Computed values

According to PBEsol+DMFT, CoNi (P-6m2) has a largest lasting moment of a d shell in the paramagnet of 0.915 μB, a largest instantaneous moment of a d shell of 1.643 μB and a mass enhancement of the quasiparticles of 2.313.

At the r2SCAN+D3(BJ) level, IrCu2Br6 (R-3, rhombohedral) shows a calculated band gap of 0.00 eV.

At the MS0 level, Pt2Zr2Te3Se5 (Pm, monoclinic) (remark: doubtful: it includes the strain energy of another functional's geometry) shows an energy of formation of -0.85 eV/atom.

According to r2SCAN+D3(BJ)-ATM, Ru_Nb in barium metaniobate (BaNb2O6) (Pbam, orthorhombic) (1 in 8) has a net spin moment of the cell of 3 μB and a largest spin moment on one atom of 1.657 μB.

At the HSE level, Zn3Au2 (Fdd2, orthorhombic) shows a density of states within about 0.2 eV of the Fermi level of 0.213 states/eV per atom.

According to HSE, RhLa2Ge (Amm2, orthorhombic) has a density of states within about 0.4 eV of the Fermi level of 0.620 states/eV per atom.

According to WC, Cd2Ag3CuSi2S4Te4 (C2, monoclinic) (remark: doubtful: it includes the strain energy of another functional's geometry) has an energy of mixing from Cu2CdSiS2Te2 and Ag2CdSiS2Te2 in the Fmm2 structure of 3.673 meV/atom.

According to r²SCAN, Be4SbAsN6 (Cm, monoclinic) has a mean electron mass of 0.42 m_e.

According to vdW-DF2, the (010) surface plane of Zn6AgPt5 (Cmmm, orthorhombic) (18.0 Å film) has a density of states within about 0.2 eV of the Fermi level of 0.292 states/eV per atom.

According to HSE, Si substituting for As in a sheet of InAsS3 (1 in 4) (remark: doubtful) has a net spin moment of the cell of 0.000 μB and a largest spin moment on one atom of 0.000 μB.

According to r2SCAN+rVV10, the (110) surface plane of AlMo2Ti (F-43m, cubic) (4.4 Å film) has a calculated band gap of 0.00 eV.

At the GGA-PBEsol level, Sb_Pb (next to 4 S and 2 Te) in ordered PbS0.5Te0.5 (P-1, triclinic) (1 in 16) shows a calculated widest gap near the Fermi level of 0.306 eV and a calculated gap between filled and empty levels of 0.000 eV.

According to GGA-PBEsol, the (10-11) surface of AlB2-type HfB2 (P6/mmm) (14.9 Å film) has a density of states within about 0.2 eV of the Fermi level of 0.184 states/eV per atom.

At the r²SCAN level, V_Ge^× (site 1 of 2) in Ir4LaSrGe4 (P4/mmm, tetragonal) (30-atom cell) shows a density of states within about 0.4 eV of the Fermi level of 0.372 states/eV per atom.

At the HSE level, ScLa3O6 (R3, rhombohedral) shows a calculated band gap of 5.58 eV.

According to HSE, Pd_Mg^× (site 4 of 4) in PdMg3 (P6_3cm, hexagonal) (24-atom cell) has a density of states within about 0.4 eV of the Fermi level of 0.364 states/eV per atom.

According to r2SCAN+D3(BJ)-ATM, Se_i^× in Re2Mo2S7Se (Pm, monoclinic) (24-atom cell, from the pure elements) (remark: doubtful: the cells may differ in a second way, such as a distortion that only some of them made, so their differences needn't come from the stated change) has a defect formation energy of 2.74 eV.

According to GGA-PBEsol, vanadium on the Cr site in CrPO5 (Cc, monoclinic) (1 in 4) has a substitution energy of -2.21 eV.

According to vdW-DF2, Cd_Pd in SnPdAg2 (P-6m2, hexagonal) (1 in 9) (remark: doubtful) has a density of states within about 0.4 eV of the Fermi level of 0.463 states/eV per atom.

According to HISS, In6Au5CuCo3 (P31m, trigonal) (middle pair) (remark: doubtful: it includes the strain energy of another functional's geometry) has an interaction energy of the pair (negative for attraction) of -0.872 eV.

According to GGA-PBEsol, the (010) surface of RbAu2PSe4 (I222) (12.0 Å film) has an ionization energy of 4.93 eV.

At the SOGGA level, Sb_P (next to 3 Al and 1 In) in Al3InP2As2 (Cm, monoclinic) (1 in 8) (remark: doubtful: it includes the strain energy of another functional's geometry) shows a substitution energy of 0.95 eV.

According to GGA-PBEsol, Pb2GeSe4 (Ama2, orthorhombic) has a volume of 27.2 Å³/atom.

At the r²SCAN level, D019 SnTi3 shows a lattice constant a of 5.889 Å and a lattice constant c of 4.749 Å. Experiment gives it a = 5.93, c = 4.77 Å (DO19).

According to HSE, In substituting for Ge (next to 1 Ge and 3 Si) in SnGeSi4 (P3m1) (1 in 6) has a density of states within about 0.4 eV of the Fermi level of 0.072 states/eV per atom.

At the rVV10 level, the (100) surface plane of PdRhLaP2 (P4/nmm, tetragonal) (8.4 Å film) shows a density of states within about 0.2 eV of the Fermi level of 0.621 states/eV per atom.

According to HISS, the (010) surface plane of Bi2AsS2 (C2/m, monoclinic) (8.1 Å film) has an ionization energy of 5.35 eV.

At the r2SCAN+SOC level, Ti_Pt^× (site 3 of 3) in Pt5RuTi2 (Pbam, orthorhombic) (32-atom cell, from the pure elements) (remark: doubtful: it includes the strain energy of another functional's geometry) shows a defect formation energy of -0.46 eV.

According to TASK, a neutral P-on-Hg antisite in AgHgPS4 (Pc) (28-atom cell) has a net spin moment of the cell of 0.994 μB and a largest spin moment on one atom of 0.276 μB.

At the PET-MAD-S 1.6 (machine-learned potential) level, Vac_Zr^× in IrV3Zr2 (P6_3/mmc, hexagonal) (36-atom cell, from the pure elements) shows a defect formation energy of 4.08 eV.

According to GGA-PBEsol, a (101) thin film of AuTa (about 8 Å thick ({221} on the underlying cubic axes), with Cu for the outermost Au) has a mean distance to the nearest neighbour of 2.692 Å, a height between the outermost atoms of 6.665 Å and a distance from a replaced site to the nearest atom of the rest of the film of 2.692 Å.

At the r²SCAN level, Ge_Sn^× in ordered Sn0.25Ge0.375Si0.375 (Amm2, orthorhombic) (32-atom cell, from the pure elements) shows a defect formation energy of -0.24 eV.